First-principles data

Within RPBE on rescaled rev-vdW-DF2 geometries, Pt in place of one Co atom 3.0 Å below the Co/Si-terminated CoSi(100) surface (remark: the same calculation in rev-vdW-DF2 missed its lab check on pure metals; the clean slab may be magnetic) is found to have a substitution energy (Pt taken from solid Pt, Co returned to ferromagnetic solid Co) of 0.40 eV. CaNi2Zn3 [P6/mmm] (r2SCAN lattice parameters and atomic positions) was studied in PBEsol + Boltzmann transport with a constant relaxation time (remark: the same calculation in r2SCAN missed its lab check on Hall coefficients for a constant mean free path; may not be converged; so anisotropic that a polycrystal's value can lie far from the mean), where its ordinary weak-field Hall coefficient at 295 K (negative if electron-like) (field along a) equals 1.23 ×10⁻¹⁰ m³/C, its ordinary weak-field Hall coefficient at 295 K (negative if electron-like) (field along c) equals 2.98 ×10⁻¹⁰ m³/C and its ordinary weak-field Hall coefficient at 295 K (negative if electron-like) (averaged over directions) equals 1.81 ×10⁻¹⁰ m³/C.